{"compound": "Pt₇Li", "space_group": "#225", "method": "GFN1-xTB (tight binding)", "B0 [GPa]": 177}
{"compound": "Cd2MgZnSe4", "space_group": "P2221", "method": "MACE-MPA-0 (machine-learned potential)", "formation energy per atom [eV per atom]": -0.81}
{"compound": "GaB₆As₅Sb₂", "space_group": "#160", "method": "PET-MAD-S 1.6 (machine-learned potential)", "second-order elastic constant C44 [GPa]": 74.10, "isotropic Poisson ratio (VRH)": 0.192, "empirical-model Hv [GPa]": 12.92, "longitudinal sound speed in the polycrystalline material [km s⁻¹]": 6.375, "transverse sound velocity vt of the polycrystalline aggregate [km s⁻¹]": 3.935, "θD from elastic constants [K]": 511.2}
{"compound": "VNbO₄", "space_group": "#65", "method": "PET-OMat-S (machine-learned potential)", "average volume per atom [Å^3/atom]": 11.6}
{"compound": "Ta₄N", "space_group": "#221", "method": "DFT-PBE", "DOS within ~0.2 eV of EF [states/eV per atom]": 0.684}
{"compound": "Zr₂CN", "space_group": "#59", "method": "DFT (r2SCAN)", "computed bandgap [eV]": 0.00}
{"compound": "9R-BaMnO3", "space_group": "R-3m", "method": "DFT (r2SCAN)", "remark": "not the ground state; doubtful: it includes the strain energy of another functional's geometry", "relative total energy (P63mc phase taken as zero) [meV atom⁻¹]": -11.93}
{"compound": "defect chalcopyrite mercury gallium selenide", "system": "-3% isotropic strain within the (110) plane", "method": "WC", "computed smallest valence-to-conduction band gap at the same k-point [eV]": 0.919, "experiment": "unstrained HgGa2Se4 (thiogallate, I-4): smallest direct gap 1.95 eV (300 K, optical)"}
{"compound": "K3MoBr6", "space_group": "Fm-3m", "method": "AM05", "maximum site-projected spin moment [Bohr magnetons]": 2.386}
{"compound": "L11 NiCu", "system": "-1.2% isotropic strain within the (0001) plane", "method": "EAM (force field)", "energy difference ΔE with respect to the unstrained lattice [meV atom⁻¹]": 3.652, "mean in-plane stress σ∥ (positive = tensile) [GPa]": -4.461}
{"compound": "Al2SeS", "space_group": "P-6m2", "method": "PBE+D3(BJ)", "remark": "without LO-TO splitting", "top zone-centre optical mode [cm^-1]": 483}
{"compound": "Al₄TeSeS₂", "space_group": "#156", "system": "uniaxial [112̄0] strain of +3%", "method": "DFT (LDA)", "computed smallest valence-to-conduction band gap at the same k-point [eV]": 0.779}
{"compound": "boron nitride", "space_group": "#42", "system": "uniaxial [100] strain of -1.2%", "method": "rev-vdW-DF2", "computed bandgap [eV]": 3.32, "experiment": "unstrained BN (phase not stated): band gap 5.9 eV (298 K)"}
{"compound": "Ru₂Ni₂CuAl₅", "space_group": "#10", "system": "uniaxial [001] strain of +1.2%", "method": "DFT-PBEsol", "DOS within ~0.2 eV of EF [states/eV per atom]": 0.347, "energy difference ΔE with respect to the unstrained lattice [meV atom⁻¹]": 1.063}
{"compound": "Sc3InN4", "space_group": "Pmmm", "method": "DFT-PBEsol", "lattice parameter along the a axis [Å]": 3.204, "length of lattice vector b [Å]": 4.528, "c [Å]": 6.372, "ρ_calc [g/cm^3]": 5.492, "average nearest-neighbor distance [Å]": 2.238}
{"compound": "TiVO₄", "space_group": "#113", "system": "-1.5% isotropic strain within the (100) plane", "method": "DFT-PBEsol", "net magnetization [μ_B/atom]": 0.17}